Al2InGa3As6 [Cm] / HSE06 hybrid DFT (remark: doubtful: it includes the strain energy of another functional's geometry) / InGaAs₂–AlGaAs₂ mixing energy (Cm endmembers as reference) 2.834 meV atom⁻¹